DFT results

compound; space group; system; theory; remark; formation energy per atom [eV atom⁻¹]; experiment
MgHg2Te3; Cmc21; -; OFR2; doubtful: it includes the strain energy of another functional's geometry; -0.40; -
Mg2La3Sn; Cmmm; -; HSE06 hybrid DFT; doubtful: it includes the strain energy of another functional's geometry; -0.44; -
CoAu6In2; C2/m; -; DFT (PBEsol); -; -0.02; -
NaLuO2; I41/amd; -; DFT (PBEsol); -; -2.86; -
B1 hafnium mononitride; -; -; vdW-DF; -; -1.90; formation enthalpy = -369.3 kJ/mol (298 K)
Sc4SiPS2; Cccm; -; BEEF-vdW; doubtful: it includes the strain energy of another functional's geometry; -1.53; -
Pb3HgTe4; R-3m; -; PET-MAD-S 1.6 (machine-learned potential); -; -0.40; -
Cu2CdSiS2Se2; C2; -; DFT-LDA; doubtful: it includes the strain energy of another functional's geometry; -0.47; -
V2GaSi; P63/mmc; -; DFT (PBEsol); -; -0.03; -
Sc2AgGa2; P4/mbm; -; DFT-LDA; doubtful: it includes the strain energy of another functional's geometry; -0.57; -
MnCr2GeSe6; R3; -; HSE06 hybrid DFT; doubtful: it includes the strain energy of another functional's geometry; -0.59; -
NbWB2; P1; P1 ordered phase, 60% dissimilar pairs; DFT (PBEsol); doubtful: it relaxed to a cell whose proportions differ from the given one's by over 8%; -0.66; -
Cd2HgS2Te; Cm; -; DFT-LDA; -; -0.48; -
Ca2Ag3Ga; R-3m; -; r2SCAN meta-GGA; -; -0.32; -
LiCuIn2Se2S2; C2; -; r2SCAN+rVV10; doubtful: it includes the strain energy of another functional's geometry; -0.85; -
PdIn5; P4/mmm; -; HSE06 hybrid DFT; -; -0.25; -
Hf3TeS5; P31m; -; r2SCAN meta-GGA; doubtful: it includes the strain energy of another functional's geometry; -1.69; -
SrCaPb2S4; Imma; -; r2SCAN meta-GGA; -; -1.55; -
Ta3NbW2Ag2; Pmm2; -; MACE-MPA-0 (machine-learned potential); doubtful: it relaxed to a cell whose proportions differ from the given one's by over 8%; 0.18; -
Sr2Pd4As3Pb; P-4m2; -; DFT (PBEsol); -; -0.70; -
Ag7Al; P-1; -; MS-B86bl; doubtful: it includes the strain energy of another functional's geometry; -0.06; -
Sn3Pt2Se10; P-3m1; -; HSE06+D3(BJ); doubtful: it includes the strain energy of another functional's geometry; -0.44; -
Pd3In4; R-3m; -; optB88-vdW; doubtful: it includes the strain energy of another functional's geometry; -0.31; -
ScAgZn4; P63mc; -; DFT (PBEsol); -; -0.22; -